Computed values

crystal; space group; system; functional; remark; result
diamond cubic silicon; Fd-3m; In–vacancy pair, charge 0, spin 1/2, about C2h symmetry, nucleus: In with 6 Si at 2.85 to 2.87 Å, part of the defect, 2.85 Å from the atom with the most spin; HSE06; sensitive to the k-mesh; "Voronoi atomic spin population ρ -0.012 electrons; s-projected spin magnetization within the atom's PAW sphere -0.016 electrons; PAW-sphere p spin population of the atom -0.033 electrons; d-orbital spin population in the atom's PAW sphere 0.046 electrons"
D019 Al3Y; P63/mmc; (0001) surface orientation, in-plane transport direction orthogonal to [11-20], no grain boundaries, purely diffuse surface scattering; r2SCAN + a Boltzmann size-effect model; "not checked against measurements; its bulk resistivity comes from a calculation that missed its lab check"; "ρ(295 K) of a square wire, w = h = 5 nm 83.2 μΩ·cm; ρ(295 K) of a square wire, w = h = 10 nm 52.0 μΩ·cm; ρ(295 K) of a square wire, w = h = 20 nm 36.6 μΩ·cm"
h-BN (monolayer, free-standing), defect: As_B; -; -; rev-vdW-DF2; "depends on the cell's size; not checked against measurements"; E_f^0 referenced to solid arsenic and α-boron 3.98 eV
O-vacancy defect in low-density a-InGaZnO4 (5.53 g cm⁻³); -; 168-atom model no. 5, EF = E_CBM, chemical potential from ½O2; HSE06 (relaxed in HSE06); "a learned potential made the glass; not checked against measurements; corrected for the glass's own relaxation"; sum of the lowest formation energy and the long-range migration barrier, charge +2 4.02 eV
substrate-free ZrO2 film 5 cation layers thick, cut parallel to the (111) plane of the non-polar Pbcn crystal; -; O exchanged for NH on both surfaces at 2 per 48 Å² each, indexed to lattice parameters 5.0, 5.6 and 5.2 Å; LDA on r2SCAN+rVV10 geometries; "not checked against measurements; the Pbcn crystal isn't quite a minimum; it may have no barrier to the lower form; sensitive to the arrangement of H; only metastable"; absolute value of the vacuum-level discontinuity across the film 0.01 eV
amorphous In-Ga-Zn oxide (In:Ga:Zn = 2:1:1); -; "20 non-hydroxyl O atoms (those within 4 Å of the defect) at an O vacancy holding two H (charge +2; as one H on metal and a hydroxyl; the missing O was bonded to 1 In, 1 Ga and 2 Zn; nearest metals In at 1.8 Å, Zn at 2.0 Å, Zn at 2.2 Å, Ga at 2.4 Å and Zn at 3.6 Å)"; r²SCAN; "not checked against measurements; a learned potential made the glass; without the cell's charged background, about 0.2 eV higher per unit of positive charge"; mean O 1s binding energy shift in the initial-state approximation, relative to the same atoms without the defect 0.17 eV
amorphous Ga2O3; -; O atom (neighbours Ga at 1.85 Å (which has 4 O), Ga at 1.86 Å (4 O), Ga at 1.88 Å (4 O)), defect-free, melt-quenched sample 2, broadened by 1 eV, energy scale aligned to the experimental peak of ZnO; r2SCAN with a full core hole; "such values missed their lab check; a learned potential made the glass"; "O K-edge absorption onset at a cross section of 0.25 Mb 533.24 eV; O K-edge absorption centroid position in the 528–548 eV window 539.14 eV; O K-edge XANES peak energy (peak 1 of 3) 534.5 eV; energy of the 2nd of 3 peaks in the O K-edge XANES 537.9 eV; photon energy at the 3rd of 3 O K-edge absorption maxima 539.9 eV"
CHCCCH/Mo(110); -; -; detailed balance with unit sticking on r2SCAN+rVV10//rev-vdW-DF2; the same calculation in rev-vdW-DF2 missed its lab check on binding energies; "log10(k_des/s⁻¹) at 200 °C -49.0; log10(k_des/s⁻¹) at 300 °C -37.2; log10(k_des/s⁻¹) at 400 °C -29.0"
gaseous Ir(EtCp)(CO); -; name: carbonyl(ethylcyclopentadienyl)iridium; ωB97M-V//ωB97X-D3(BJ); "not checked against measurements; a ground state's spin is unsure"; "vertical IP 6.93 eV; adiabatic ionization energy 6.65 eV; vertical electron affinity (VEA) 1.24 eV; adiabatic electron affinity EA_ad 1.52 eV"
amorphous SiO2 of ordinary density, built by bond switching; -; one triplet O2 molecule, at one cell's bottleneck, in a ring of 10 Si and 10 O atoms, centred 2.62 Å from the nearest atom of the undisturbed glass, closest contact O to O 2.64 Å, at the transition state; r2SCAN+rVV10; "the glass is a bond-switching model; the search can miss sites where the gas takes an electron or reacts"; "Bader charge q_mol of the molecule -0.03 e; molecular spin moment ratio μ_mol/μ_free 0.99; intramolecular bond length 1.225 angstrom; displacement of the most displaced atom of the amorphous host 0.12 angstrom; strain energy stored in the glass 0.08 eV"
TiN(111) with a full monolayer of O at the next-layer N lattice sites and 1/3 ML H bonded to O; -; "reaction RuCp2 → C10H9Ru* + H* (by C-H scission; RuCp2 = bis(cyclopentadienyl)ruthenium), 0.93 nm² surface unit cell"; optB88-vdW//r2SCAN+rVV10; not checked against measurements; ΔE, separated reactants → adsorbed products 0.96 eV
gaseous NbCl4(SH); -; -; PBE0-D3(BJ); -; "shortest centre–ligand Nb–Cl bond length 2.264 angstrom; largest Nb-Cl separation between central Nb and a ligand Cl 2.306 angstrom; interatomic distance between the central niobium atom and the sulfur atom of the ligand 2.367 angstrom; IAO atomic charge at the Nb center 1.22 e; central-atom Nb charge from Bader charge analysis 2.34 e"
gas-phase dissociative attachment (e + GeH(SiH3) → SiH3⁻ + GeH); -; -; PBE0-D3(BJ)//ωB97X-D3(BJ); not checked against measurements; thermochemical reaction threshold ΔE(0 K) 1.09 eV
MoOCl2 adsorbed on the silicon-terminated (112) face of tetragonal MoSi2 already covered with 12.1 oxygen atoms per square nanometer; -; 1.24 nm² surface supercell; rev-vdW-DF2; "the surface itself rearranges; the layer rearranges into a higher form than its reference, and a lower one may exist; an adsorbed state may be short-lived; the layer has a lower arrangement that the search missed; may include a further rebuilding of the surface"; "net QTAIM charge on the adsorbate -1.80 e; adsorption-induced work function change -0.06 eV; highest unscaled harmonic adsorbate frequency ω_max 628 cm-1"
monoclinic HfO2; P21/c; interstitial Ru, charge +1, spin 1/2, about Ci symmetry, nucleus: O with 1 Ru at 2.06 Å and 3 Hf at 2.10 to 2.20 Å, 2.06 Å from the atom with the most spin, mean of 2 alike; DD-PBE0 on HSE06 geometries; -; "¹⁷O isotropic hyperfine coupling constant -2.26 MHz; b(¹⁷O) in A∥ = a + 2b -2.72 MHz; ¹⁷O quadrupolar coupling constant CQ -3.16 MHz; Voronoi atomic spin population ρ 0.012 electrons"
CH3NH* → CH3N* + H* on the Si-terminated NiSi2(111) surface; -; -; rev-vdW-DF2; this method missed its lab check; activation energy from the adsorbed reactant 1.64 eV